DFT results

Compound	Functional	Remark	Result
GaF₃(011̄2) covered by Ti₅Si₃(101̄0)	r2SCAN+rVV10	-	shortest interatomic distance across the interface 1.98 Å; interface dipole potential -2.75 eV
Si(111) covered by Ca₅Si₃, with segregated In	r2SCAN with HSE06 band edges	this method failed its lab check	electron barrier height 0.68 eV; hole barrier height 0.44 eV